Simulation summary

Ta₆FeC₃S₆ [C2/m] by r2SCAN (remark: doubtful: a missing or small moment may come from starting with too little spin, or none) => electronic DOS in a window of about ±0.4 eV centered on the Fermi energy 0.306 states/eV per atom
Ca₇Bi₃O₂ [I4/mmm], under biaxial strain of +2.4% in the (001) plane by HSE06 => electronic DOS in a window of about ±0.4 eV centered on the Fermi energy 0.345 states/eV per atom, mean in-plane stress (negative in compression) 1.392 GPa
HfGeSn2Se8 [P-1], on the lattice of HfZrSn2Se8 by r²SCAN+D3(BJ) (remark: doubtful: the average over energy may be far from the value at the Fermi level itself, and can even change the other way) => electronic DOS in a window of about ±0.4 eV centered on the Fermi energy 0.356 states/eV per atom
MnNi5 [Imm2] by r2SCAN (remark: not the ground state) => electronic DOS in a window of about ±0.4 eV centered on the Fermi energy 1.200 states/eV per atom, electron spin polarization in an energy window around EF -59.23 %, highest spin moment of any atom 3.822 Bohr magnetons
DyPtSb [I4̄m2], under 3 GPa by PBEsol+SOC => electronic DOS in a window of about ±0.4 eV centered on the Fermi energy 1.822 states/eV per atom, highest spin moment of any atom 4.640 Bohr magnetons, largest orbital moment magnitude on any atom 2.560 Bohr magnetons
HfNi₆Ge₆ [P6/mmm] by PBEsol+SOC => electronic DOS in a window of about ±0.4 eV centered on the Fermi energy 0.584 states/eV per atom
MoCoSi [Pnma] by LAK => electronic DOS in a window of about ±0.4 eV centered on the Fermi energy 0.741 states/eV per atom
Ag₂CdSiTe₄ [Ama2] by PBEsol (remark: doubtful: it relaxed to a cell whose proportions differ from the given one's by over 8%) => electronic DOS in a window of about ±0.4 eV centered on the Fermi energy 0.352 states/eV per atom, relative energy E_rel (reference: I4̄2m ordering) 85.10 meV per atom
W4VB6 [Cmmm], on the lattice of Ta4VB6 by SOGGA11 => electronic DOS in a window of about ±0.4 eV centered on the Fermi energy 0.474 states/eV per atom
In₅AlP₃Sb₃ [Amm2] by r2SCAN => electronic DOS in a window of about ±0.4 eV centered on the Fermi energy 0.338 states/eV per atom
Mg₄Ta₄FeRu₃Ni₄ [P4̄3m] by rev-vdW-DF2 => electronic DOS in a window of about ±0.4 eV centered on the Fermi energy 0.679 states/eV per atom
FeCdSi₅ [Ama2] by LDA => electronic DOS in a window of about ±0.4 eV centered on the Fermi energy 0.493 states/eV per atom
GaAl₅N₅Sb [P3m1], under biaxial strain of +1.5% in the (0001) plane by HSE06 => electronic DOS in a window of about ±0.4 eV centered on the Fermi energy 0.074 states/eV per atom
MgIn₂SiSn₂ [Ibam] by LDA => electronic DOS in a window of about ±0.4 eV centered on the Fermi energy 0.382 states/eV per atom
Pt₃Co₄Ge₄ [P3m1] by r2SCAN => electronic DOS in a window of about ±0.4 eV centered on the Fermi energy 0.528 states/eV per atom, electron spin polarization in an energy window around EF -25.59 %, highest spin moment of any atom 1.735 Bohr magnetons
Hf₃Sn₅C₄S₂O₂ [Pm] by WC => electronic DOS in a window of about ±0.4 eV centered on the Fermi energy 0.176 states/eV per atom
HfTa₂Pt₂S₁₀ [C2/m], under 1.5 GPa by r²SCAN+D3(BJ) => electronic DOS in a window of about ±0.4 eV centered on the Fermi energy 0.286 states/eV per atom
BaSr₃Cd₄Bi₄S₂ [Amm2], under 3 GPa by optPBE-vdW (remark: doubtful) => electronic DOS in a window of about ±0.4 eV centered on the Fermi energy 0.349 states/eV per atom
Al₂CrTeO₈ [Cmmm] by SOGGA11 => electronic DOS in a window of about ±0.4 eV centered on the Fermi energy 0.175 states/eV per atom, electron spin polarization in an energy window around EF 97.94 %, highest spin moment of any atom 1.994 Bohr magnetons
EuIn₂ [Imma] by r2SCAN => electronic DOS in a window of about ±0.4 eV centered on the Fermi energy 1.416 states/eV per atom, electron spin polarization in an energy window around EF 81.47 %, Hill-averaged shear modulus GH 25.20 GPa, aggregate Young's modulus Y (VRH) 63.08 GPa, maximum phonon frequency at Γ (simulation cell) 156.5 1/cm, highest spin moment of any atom 7.017 Bohr magnetons
Ti4Mn2Ir4NiPtAl4 [I-42m] by HSE03 => electronic DOS in a window of about ±0.4 eV centered on the Fermi energy 0.205 states/eV per atom
Sr3Cu2Fe2O5S2 [I4/mmm], -1% biaxial strain in the (001) plane by PBEsol => electronic DOS in a window of about ±0.4 eV centered on the Fermi energy 0.334 states/eV per atom, electron spin polarization in an energy window around EF -30.32 %, highest spin moment of any atom 2.967 Bohr magnetons, strain energy 1.723 meV per atom, mean in-plane stress (negative in compression) -2.204 GPa
Si₉C₇ [P3m1] by rev-vdW-DF2 => electronic DOS in a window of about ±0.4 eV centered on the Fermi energy 0.204 states/eV per atom
Ru4PtNi [Pm], Amm2 order by PBEsol => electronic DOS in a window of about ±0.4 eV centered on the Fermi energy 1.145 states/eV per atom